First-principles data

| Formula | Symmetry | Method | Result |
|---|---|---|---|
| LaRh3Ge2 | Imma | r²SCAN | electron occupation of the 5d subshell per lanthanum atom 2.0; DOS-weighted average of E − E_F over occupied La 5d states -2.90 eV; electron occupation of the 4f subshell per lanthanum atom 0.2; DOS-weighted average of E − E_F over occupied La 4f states -2.14 eV; electron occupation of the 4d subshell per rhodium atom 8.4; DOS-weighted average of E − E_F over occupied Rh 4d states -2.79 eV |
| Cl2CrFGa | P4/mmm | r²SCAN+U | electron occupation of the 4s subshell per gallium atom 1.9; VBM-referenced center of mass of the occupied Ga 4s partial DOS -4.62 eV; electron occupation of the 4p subshell per gallium atom 0.6; VBM-referenced center of mass of the occupied Ga 4p partial DOS -4.59 eV; electron occupation of the 3d subshell per chromium atom 4.4; VBM-referenced center of mass of the occupied Cr 3d partial DOS -2.20 eV |
| Ba7Na3Pt2 | Cmmm | r²SCAN | electron occupation of the 5p subshell per barium atom 6.0; DOS-weighted average of E − E_F over occupied Ba 5p states -14.55 eV; electron occupation of the 5d subshell per platinum atom 9.5; DOS-weighted average of E − E_F over occupied Pt 5d states -3.15 eV |
| MgMoRu2 | Fm-3m | r²SCAN | electron occupation of the 4d subshell per molybdenum atom 5.1; DOS-weighted average of E − E_F over occupied Mo 4d states -3.46 eV; electron occupation of the 4d subshell per ruthenium atom 7.5; DOS-weighted average of E − E_F over occupied Ru 4d states -2.80 eV |
| Ba8InPd2Pt | P2/m | r²SCAN | electron occupation of the 5p subshell per barium atom 6.0; DOS-weighted average of E − E_F over occupied Ba 5p states -14.40 eV; electron occupation of the 4d subshell per palladium atom 9.7; DOS-weighted average of E − E_F over occupied Pd 4d states -2.82 eV; electron occupation of the 5d subshell per platinum atom 9.5; DOS-weighted average of E − E_F over occupied Pt 5d states -3.05 eV |
| Cu3STe2 | Cmcm | r²SCAN | electron occupation of the 3p subshell per sulfur atom 5.0; DOS-weighted average of E − E_F over occupied S 3p states -4.12 eV |
| Bi2Ca2PSc2 | I4/mmm | r²SCAN+rVV10 | electron occupation of the 3d subshell per scandium atom 1.9; DOS-weighted average of E − E_F over occupied Sc 3d states -2.81 eV; electron occupation of the 6s subshell per bismuth atom 1.8; DOS-weighted average of E − E_F over occupied Bi 6s states -11.35 eV; electron occupation of the 6p subshell per bismuth atom 4.5; DOS-weighted average of E − E_F over occupied Bi 6p states -2.85 eV |
| HfPt6V | P4/mmm | r²SCAN | electron occupation of the 5d subshell per hafnium atom 2.9; DOS-weighted average of E − E_F over occupied Hf 5d states -4.05 eV; electron occupation of the 3d subshell per vanadium atom 3.7; DOS-weighted average of E − E_F over occupied V 3d states -2.15 eV; electron occupation of the 5d subshell per platinum atom 8.9; DOS-weighted average of E − E_F over occupied Pt 5d states -3.78 eV |